Formula, Symmetry, Case, Theory, Remark, Result
PtS2, R-3m, -, "G0W0@r²SCAN, with spin-orbit coupling where it matters, at 300 K", -, conduction-band density of states mass from G₀W₀ 2.07 m_0
CoAlSe3, R3m, -, r²SCAN+rVV10, -, calculated energy band gap 0.89 eV
ZnBeO2, I-42d, temperature: 300, Boltzmann equation in r²SCAN, -, "mean κ_lat at T = 300 K obtained by solving the phonon Boltzmann equation with r2SCAN force constants 26.74 W/mK; r2SCAN BTE phonon thermal conductivity κph in the direction of poorest heat conduction at 300 K 23.44 W/mK; anisotropy factor κ_lat(max)/κ_lat(min) at T = 300 K from the BTE with the r2SCAN meta-GGA 1.21; ⟨Γ/ω⟩ (phonon BTE, r2SCAN, 300 K) 0.90 %; ratio of coherence conductivity κc to total lattice thermal conductivity κL at 300 K (BTE with the r2SCAN functional) 1.14 %"
SbTe4, C2/m, (2 0 -3) face, r²SCAN+rVV10, perhaps lowered by a distortion, specific surface energy 0.24 J/m^2
Li2VO3, Cc, -, r²SCAN+U, -, shear modulus G 92 GPa; Young's modulus (Y) 217 GPa
TiCrTc2, Fm-3m, -, PBEsol, -, magnetic moment 0.00 μB/atom
PbY4Ni3O14, R-3m, -, r²SCAN+U, -, magnetic moment 0.00 μB/atom
Pt2B, P6_3/mmc, (10-11) face, r²SCAN, -, work function Φ 5.28 eV